hexagonal cadmium monosulfide (10-10) surface, 10.7 Å film; DFT (LDA); electron affinity 4.71 eV [experimental value: CdS (P63mc): electron affinity = 4.5 eV (approximate value)]
wurtzite aluminium nitride (10-10) surface (P63mc, No. 186), 13.5 Å film; DFT-PBEsol; electron affinity 3.01 eV [experimental value: AlN (P63mc): electron affinity = 1.9 eV]
wurtzite GaP (P63mc), (10-10) surface, 10.1 Å film; DFT (LDA); electron affinity 4.00 eV [experimental value: GaP (cubic, F-43m): electron affinity = 4 eV]
hafnium(IV) silicate (1 1 0) surface (I41/amd, No. 141), 9.3 Å film; PW91; electron affinity 3.43 eV
TaNbO5 (0 1 0) surface (Cm, No. 8), 9.6 Å film; vdW-DF-C09; electron affinity 4.06 eV
titanium(IV) oxide-II (0 0 1) surface (Pbcn, No. 60), 9.8 Å film; DFT (LDA); electron affinity 4.82 eV [experimental value: TiO2 (rutile, P42/mnm): electron affinity = 3.9 eV (approximate)]
yttrium orthoniobate (0 0 1) surface (P2/c, No. 13), 7.9 Å film; HSE06@PBE; electron affinity 2.80 eV
LiZrSiP (1 0 0) surface (P4/nmm, No. 129), 3.5 Å film; DFT-PBE; electron affinity 3.36 eV
zinc-blende aluminium arsenide (1 1 0) surface, 8.0 Å film; DFT-PBEsol; electron affinity 4.35 eV [experimental value: AlAs (zincblende, F-43m): electron affinity = 3.5 eV (298 K)]
Sn2GeSeTe2 (11-20) surface (P3m1, No. 156), 8.7 Å film; DFT-PBE; electron affinity 4.00 eV
cubic barium difluoride (1 1 1) surface (Fm-3m, No. 225), 3.6 Å film; DFT (LDA); electron affinity 1.71 eV
Ga6Te5Se, sheet; DFT-PBEsol (remark: doubtful); electron affinity 3.75 eV
ordered W0.5Mo0.5O3 (Pm, No. 6), two-dimensional structure, 2 layers; LAK (remark: doubtful); electron affinity 6.96 eV
CaZnF4 (0 0 1) surface (I41/a, No. 88), 11.0 Å film; HSE06@PBE; electron affinity 2.81 eV
NaCl-type barium monoselenide (1 1 0) surface, 9.4 Å film; DFT-r2SCAN; electron affinity 1.79 eV [experimental value: BaSe (cubic, Fm-3m): electron affinity = 0.95 eV (298 K)]
bismuth antimonide (11-20) surface (R3m, No. 160), 4.4 Å film; LAK; electron affinity 4.24 eV